Computed values

optB88-vdW on rev-vdW-DF2 geometries run on clean Ni(111), ordered monolayer of the alcohol C10H5F17O (R-OH → RO* + ½ H2, R = 1H,1H,2H,2H-perfluorodecyl) (remark: not checked against measurements; a small difference, which magnifies errors) finished: reaction energy ΔE_r per molecule inserted into the monolayer (from 2.40 to 2.75 molecules/nm², negative if downhill) = -1.3 eV, reaction energy ΔE_r per molecule inserted into the monolayer (from 2.75 to 3.21 molecules/nm², negative if downhill) = -2.4 eV
optB88-vdW on rev-vdW-DF2 geometries run on bare tetragonal SrTiO3(001), SrO-ended, ordered monolayer of the thiol C12H26S (R-SH → RS* + H*, R = dodecyl, H* on a surface anion) (remark: not checked against measurements; a small difference, which magnifies errors; at one density or more, protons moved, so the layer isn't quite the equation's product) finished: reaction energy ΔE_r per molecule inserted into the monolayer (from 3.30 to 4.95 molecules/nm², negative if downhill) = -2.3 eV
BEEF-vdW on rev-vdW-DF2 geometries run on bare AlN(10-10), ordered monolayer of the phosphonic acid C4H11O3P (R-PO(OH)2 → RPO3H* + H*, R = butyl, H* on a surface anion) (remark: not checked against measurements; a small difference, which magnifies errors; at one density or more, protons moved, so the layer isn't quite the equation's product) finished: reaction energy ΔE_r per molecule inserted into the monolayer (from 2.59 to 3.24 molecules/nm², negative if downhill) = -6.6 eV
optB88-vdW on rev-vdW-DF2 geometries run on bare rutile TiO2(110), ordered monolayer of the phosphonic acid C4H11O3P (R-PO(OH)2 → RPO3H* + H*, R = butyl, H* on a surface anion) (remark: not checked against measurements; sensitive to the slab's thickness; a small difference, which magnifies errors; at one density or more, not every molecule is bonded to the surface; at one density or more, protons moved, so the layer isn't quite the equation's product) finished: reaction energy ΔE_r per molecule inserted into the monolayer (from 3.49 to 5.23 molecules/nm², negative if downhill) = -1.5 eV
r2SCAN+rVV10 on rev-vdW-DF2 geometries run on 4H-SiC(0001) with one OH on every top-layer Si atom, ordered monolayer of the silanetriol C11H24O3Si (O-H* + R-Si(OH)3 → O-Si(OH)2R* + H2O, R = undec-10-enyl) (remark: not checked against measurements; on the hexagonally stacked one of this polytype's two terraces; the silanes aren't cross-linked; a small difference, which magnifies errors) finished: reaction energy ΔE_r per molecule inserted into the monolayer (from 3.49 to 4.07 molecules/nm², negative if downhill) = -1.6 eV, reaction energy ΔE_r per molecule inserted into the monolayer (from 4.07 to 4.88 molecules/nm², negative if downhill) = 1.9 eV